With PET-OMat-S (machine-learned potential), we obtain for MnMo4 (space group R-3m) (remark: not the ground state) a bulk elastic modulus of 220 GPa.

With GGA-PBEsol, we obtain for Nb2Cr (space group I4/mcm) a bulk elastic modulus of 189 GPa.

Calculations on cubic Zn2SiS4 (space group Fd-3m) with PET-OMat-S (machine-learned potential) yield a bulk elastic modulus of 82 GPa.

With r²SCAN, we obtain for cubic AlPtRuMn (space group F-43m) a bulk elastic modulus of 206 GPa.

With GGA-PBEsol, we obtain for Sc2NbPt6Ni3 (space group C2/m) a bulk elastic modulus of 226 GPa.

Calculations on tetragonal InCuBe2Te4 (space group I-42m) with LDA yield a bulk elastic modulus of 60 GPa.

With SevenNet-0 (machine-learned potential), we obtain for rhombohedral KSbF6 (space group R-3) a bulk elastic modulus of 13 GPa.

With MACE-MPA-0 (machine-learned potential), we obtain for tetragonal Al4IrRh3 (space group P4/mmm) a bulk elastic modulus of 216 GPa.

With MACE-MPA-0 (machine-learned potential), we obtain for Cu2MgSiSeSTe2 (space group Cm) a bulk elastic modulus of 51 GPa.

With PET-OMAD-S (machine-learned potential), we obtain for tetragonal LuYPAsO8 (space group I-4m2) a bulk elastic modulus of 133 GPa.

Calculations on rhombohedral Sn2HfS6 (space group R-3) with rVV10 yield a bulk elastic modulus of 35 GPa.

Calculations on ZrIrGe (space group P-6m2) with HSE06 yield a bulk elastic modulus of 200 GPa.

Calculations on rhombohedral Hf3Si4C7 (space group R3m) with SevenNet-0 (machine-learned potential) yield a bulk elastic modulus of 192 GPa.

Calculations on trigonal TaTiCSe2 (space group P3m1) with HSE06+D3(BJ) yield a bulk elastic modulus of 94 GPa.

Calculations on trigonal SrBaLi2Sb2 (space group P-3m1) with N12 yield a bulk elastic modulus of 32 GPa.

With MACE-MPA-0 (machine-learned potential), we obtain for cubic AgPtZr6 (space group Pm-3) a bulk elastic modulus of 121 GPa.